*SiHF2 → *SiHF + *F on Mo5Si3(110) (Si-terminated) by harmonic transition-state theory on rev-vdW-DF2 (remark: this method missed its lab check on barriers) -> log10 of the forward rate constant in s⁻¹ at 200 °C 1.6, log10 of the forward rate constant in s⁻¹ at 300 °C 3.6, log10 of the forward rate constant in s⁻¹ at 400 °C 5.0, log10 kb (s⁻¹ per site, unit coverages) at 300 °C 8.7